formula, case, theory, remark, ⁷¹Ga quadrupole coupling constant (C_Q) [MHz], EFG asymmetry parameter η
reduced-density amorphous InGaZnO4 (ρ = 5.53 g cm⁻³), "Ga atom (neighbours O at 1.81, 1.83 and 1.88 Å; H at 1.65 Å; nearest metal Ga at 3.11 Å; 1.65 Å from the defect) at an O vacancy holding one H (charge +1; as H on metal; the missing O was bonded to 3 In and 1 Ga; nearest metals Ga at 1.9 Å, In at 2.2 Å, In at 2.4 Å, In at 2.6 Å and Zn at 3.3 Å)", LAK on r2SCAN geometries, such values missed their lab check; a learned potential made the glass; includes a lasting rearrangement of the glass, -14.7, 0.33